First-principles data

* clean Ge(100)-p(2×2) with buckled dimers, surface Ge atom (bonded to 3 Ge, and to Cl of the adsorbate; 0.6 Å below the adsorbate-free surface's top heavy atom; one of 2 alike) beside the adsorbed product of the step ZrCl4 → ZrCl3* + Cl*, coverage 0.78 per nm²: PBEsol ΔSCF on r2SCAN+rVV10 geometries (remark: its lab check passed, but had no case like this; a 3p hole stands in for the 3d one; the product may have lower forms) core-level Ge 3d5/2 binding energy (from the vacuum level of the adsorbate-free surface, calibrated to one measured line) 34.18 eV, core-level Ge 3d5/2 binding-energy shift (relative to the substrate's own line) 0.36 eV
* 4H-silicon carbide in P6₃mc, oxygen–scandium defect pair (O(C)–Sc(Si)), 4H polytype, charge 0, spin 1/2, on the hexagonal site of C and the quasi-cubic site of Si, about C1 symmetry, nucleus: Si with 4 C at 1.83 to 1.90 Å, 3.06 Å from the atom with the most spin: HSE06 (remark: the isotropic part lacks core polarization) principal ²⁹Si hyperfine value (smallest in size) -19.7 MHz, principal ²⁹Si hyperfine value (middle in size) -20.2 MHz, principal ²⁹Si hyperfine value (largest in size) -22.2 MHz
* GaN (P63mc) with Ti on 2.78% of the Ga sites (1.2×10²¹ cm⁻³), periodic array of neutral dopants, at the undoped r2SCAN lattice, site symmetry m, no spin-orbit coupling: LAK on r2SCAN geometries (remark: not checked against measurements; another form is close in energy, and other methods may prefer it; dopant states pin the Fermi level, so the carrier count is an estimate) mean energy of the second-lowest majority-spin Ti d level in the conduction band (above the valence band edge) 3.85 eV, bottom of the second-lowest majority-spin Ti d level in the conduction band (above the valence band edge) 3.79 eV, top of the second-lowest majority-spin Ti d level in the conduction band (above the valence band edge) 3.89 eV, filling of the second-lowest majority-spin Ti d level in the conduction band 0.0 %, share on Ti of the second-lowest majority-spin Ti d level in the conduction band 82 %
* θ-aluminium oxide, nitrogen-on-oxygen substitution (N(O)), on the O site with 3 Al neighbours at a mean 1.79 Å, net spin 1 μB at charge 0 and 0 μB at charge -1, in a metastable form at charge -1: HISS (remark: such values missed their lab check) emission width at 0 K (electron capture at charge 0) 0.78 eV, emission width at 0 K (hole capture at charge -1) 0.77 eV
* zircon-type ZrSiO₄, cadmium-on-silicon substitution (Cd(Si)): HSE06 (remark: this charge state isn't settled) distance from the Cd atom to its nearest neighbour, O (charge +3) 2.03 Å, displacement of the Cd atom from the lattice site (charge +3) 1.79 Å
* loss of CH₃CH(CH₂)CH₃ from adsorbed Zr(CH₃CH(CH₂)CH₃)Cl₃, giving ZrCl₃* + CH₃CH(CH₂)CH₃* on Al-terminated D023-ZrAl₃(110): harmonic transition-state theory on r2SCAN+rVV10//rev-vdW-DF2 (remark: the same calculation in rev-vdW-DF2 missed its lab check on barriers) log10 of the forward rate constant in s⁻¹ (200 °C) 7.9, log10 of the forward rate constant in s⁻¹ (300 °C) 9.0, log10 of the forward rate constant in s⁻¹ (400 °C) 9.7, log10 of the backward rate constant in s⁻¹ (300 °C, per site at unit coverages) 11.9
* bare (010) surface of NiSi (space group Pnma, b < a and b < c), Si atom (bonded to 3 H and N, and to 2 Ni of the surface) of intact adsorbed SiH3(NEt2), coverage 0.89 per nm²: RPBE ΔSCF on r2SCAN+rVV10 geometries (remark: not checked against measurements; the thin slab distorts; the surface is metastable, as it has a lower form) core-level Si 2p3/2 binding-energy shift (relative to Si bonded to 3 H and N in gaseous SiH3(NEt2), after adding the adsorbate-free surface's work function) -0.96 eV
* hydroxylated m-HfO₂(1̄11) (terminal OH: 2.3 nm⁻², bridging OH: 2.3 nm⁻²) with 3.1 nm⁻² F replacing OH, recoil ejection of HfF from the surface, kick along the outward normal to the group HfF as a whole, which has 5 Hf-O and 1 Hf-F bonds to the surface and whose Hf lies 1.85 Å below the highest atom, 1.31 nm² cell at 0 K: RPBE on r2SCAN geometries (remark: not checked against measurements) frozen-atom removal energy (to take neutral HfF far away with every atom frozen) 18.09 eV
* beta-Si3N4 in P63/m, C on Si's site next to Ge on Si's site, charge -1, spin 1/2, about C1 symmetry, nucleus: Si with 4 N at 1.72 to 1.75 Å, 2.75 Å from the atom with the most spin: HSE06 (remark: the isotropic part lacks core polarization) principal ²⁹Si hyperfine value (smallest in size) -42.7 MHz, principal ²⁹Si hyperfine value (middle in size) -43.1 MHz, principal ²⁹Si hyperfine value (largest in size) -49.6 MHz
* trinickel silicide (Ni₃Si) in Pm3̄m, vacancy-mediated platinum diffusion, on Ni's site, paired with a vacancy of Ni, rich limits set by the pure elements or spontaneous vacancies, ignoring other compounds: PBEsol on r2SCAN geometries (remark: the same calculation in r2SCAN missed its lab check; an upper bound; diffusion in real samples may be far faster) activation energy of diffusion with equilibrium vacancies (Ni-rich) 2.76 eV, activation energy of diffusion with equilibrium vacancies (Si-rich) 2.05 eV
* bare Pd(111) slab, C atom (in C5O5W; bonded to O and W; one of 2 alike) of reacted W(CO)6 (split into C5O5W (on Pd) and CO (on Pd)), coverage 0.95 per nm²: r2SCAN ΔSCF on r2SCAN+rVV10 geometries (remark: its lab check passed, but had no case like this; other products may be lower) core-level C 1s binding energy (from the Fermi level, calibrated to one measured line) 285.62 eV
* a-In-Zn-O (cation ratio In:Zn = 1:1), O atom (bonded to 3 In and 1 Zn; 3.16 Å from the defect) at an O vacancy holding one H (charge +1; as H on metal; the missing O was bonded to 3 In; nearest metals In at 1.9 Å, In at 2.3 Å, In at 2.6 Å, Zn at 3.3 Å and Zn at 3.3 Å): r²SCAN (remark: not checked against measurements; a learned potential made the glass; includes a lasting rearrangement of the glass; without the cell's charged background, about 0.2 eV higher per unit of positive charge; with the core hole its sign may differ) initial-state O 1s binding-energy shift (relative to its element's mean in the defect-free film) 0.16 eV, initial-state O 1s binding-energy shift (relative to the same atom without the defect) -0.29 eV
* diamond (carbon), magnesium–oxygen defect pair (Mg(C)–O(C)), charge 0, spin 1, about Cs symmetry, nucleus: Mg with 1 O at 1.73 Å and 10 C at 1.83 to 2.59 Å, part of the defect, 2.43 Å from the atom with the most spin: PBEsol on HSE06 geometries (remark: the ground state is unsure; the isotropic part lacks core polarization) isotropic ²⁵Mg hyperfine coupling a -1.44 MHz, axial ²⁵Mg hyperfine coupling b (A∥ = a + 2b) -2.18 MHz
* Si–Ge bond cleavage in SiH₂(GeH₃)-GeH₃ (a cluster model of SiGe) by aqueous F⁻ in the presence of NH₄⁺, 3 further explicit waters, etchant at 1 mol/L, its parts already together, an alternative to the lowest path found, associative path: r2SCAN-D4/SMD//B3LYP-D4 (remark: this method missed its lab check; rough, as a constrained structure stands in for a saddle; ωB97M-V's barriers for Ge and SiGe are far above those from measured etch rates) Gibbs energy barrier at 25 °C (largest rise from the reactants or any minimum reached first) 92.3 kJ/mol
* α-cristobalite SiO₂(101) with a single-silanol density of 4.9 nm⁻², reaction O-SiH3* + MeOH → O-SiH2(OMe)* + H2 (co-reactant's ligand exchange; following O-H* + SiH3(NiPr2) → O-SiH3* + HNiPr2; the grafted Si is bonded to one O of the surface), 1.63 nm² cell: rev-vdW-DF2//r2SCAN+rVV10 (remark: r2SCAN+rVV10 missed its lab check on barriers; a higher saddle may lie on the way) activation barrier (from the adsorbed state) 1.38 eV, transition-state energy (relative to the separated reactants) 0.61 eV, reverse barrier (from the adsorbed products) 1.94 eV
* rhombohedral barium titanium oxide in R3m, tantalum-on-barium substitution (Ta(Ba)): r2SCAN with HSE06 band edges + a polaron self-interaction correction (remark: spin-orbit coupling matters here, and is left out; less sure for a partly filled d or f shell; the host's gap is unsure) transition level above valence band (+3/+2) 3.42 eV, transition level below conduction band (+3/+2) 0.54 eV
* wurtzite aluminum nitride, gallium–vacancy defect pair (Ga(Al)–V(N)), charge 0, spin 1/2, about C1 symmetry, nucleus: Al with 3 N at 1.89 to 1.91 Å, 2.96 Å from the atom with the most spin: r2SCAN on HSE06 geometries (remark: rough, as it's sensitive to the k-mesh; the isotropic part lacks core polarization) isotropic ²⁷Al hyperfine coupling a -28.0 MHz, axial ²⁷Al hyperfine coupling b (A∥ = a + 2b) 3.68 MHz
* gaseous ZrCl3(acac), name: (acetylacetonato)trichlorozirconium: G0W0@ωB97X-D3(BJ)//ωB97X-D3(BJ) (remark: not checked against measurements) binding energy of occupied level 25 (counted from the highest, with levels of like energy grouped) 23.7 eV, binding energy of occupied level 26 (counted from the highest, with levels of like energy grouped) 24.0 eV, binding energy of occupied level 27 (counted from the highest, with levels of like energy grouped) 24.8 eV, binding energy of occupied level 28 (counted from the highest, with levels of like energy grouped) 25.7 eV, binding energy of occupied level 29 (counted from the highest, with levels of like energy grouped) 32.5 eV, binding energy of occupied level 30 (counted from the highest, with levels of like energy grouped) 38.3 eV
* AlI₃ on Al-terminated Al₃Ta(110) with 15.1 F atoms per nm² preadsorbed, 1.4 nm² cell: RPBE//rev-vdW-DF2 (remark: the same calculation in rev-vdW-DF2 missed its lab check on clean surfaces; the surface itself rearranges; the layer rearranges into a lower form than its reference; it may split as it lands; the layer has a lower arrangement that the search missed; the search may have missed a lower arrangement of the layer; may include a further rebuilding of the surface) adsorption energy (negative if bound) 0.52 eV
* unsupported 6-cation-layer (001) slab cleaved from ferroelectric o-HfO₂ (Pca21), polar axis c, 1×2 cell, with 2 × (OH⁻ added on the positive face and H⁺ added on the negative face), doped with 1 Mg for Hf and 1 O vacancy per 52 Å² cell, dopants in the outermost cation layer at the polarization's positive face: LDA on r2SCAN+rVV10 geometries (remark: the same calculation in r2SCAN+rVV10 missed its lab check; the doped film is only metastable with the dopants in the middle; includes a lasting rearrangement of the host with the dopants in the middle; includes a rearrangement of a face with the dopants in the middle) segregation energy from the film's middle (negative if favorable) -0.100 eV per Mg
* pristine GaN(101̄0), band of the C-H stretch of CH3 bonded to N (one mode per cell) at the reacting site after the step Hf(NMe2)4 → Hf(NMe2)3* + NMe2*, 1.0 nm² cell: r2SCAN+rVV10 (remark: not checked against measurements; the product may have lower forms) infrared intensity (per cell, field normal to the surface) 0.0 km/mol
* reaction Ru(Me-amd)2(CO)2* → Ru(CH3NC(CH3)NCH2)(Me-amd)(CO)2* + H* on Ru/Si-terminated CsCl-type RuSi(110), Me-amd: N,N'-dimethylacetamidinate: harmonic transition-state theory on RPBE//rev-vdW-DF2 (remark: the barrier may be too low, as DFT didn't follow the whole path; the reactant is unbound in this method, so this means little) log10 of the forward rate constant in s⁻¹ (200 °C) -0.2, log10 of the forward rate constant in s⁻¹ (300 °C) 1.9, log10 of the forward rate constant in s⁻¹ (400 °C) 3.3
* gaseous InMe2(SMe), name: (methanethiolato)dimethylindium: binary-encounter-Bethe (BEB) theory on G0W0 levels//ωB97X-D3(BJ) (remark: not checked against measurements) electron energy at the peak of the ionization cross section 68 eV
* interstitial Cl in amorphous Ga-Zn oxide (Ga:Zn = 2:1), charge -1, as a chloride ion, with Cl bonded to Zn at 2.28 Å, Zn at 2.71 Å, Zn at 2.82 Å: r²SCAN (remark: a learned potential made the glass) highest harmonic wavenumber of the defect's atoms, with the host held 274 cm-1, Bader charge of that Cl -0.67 e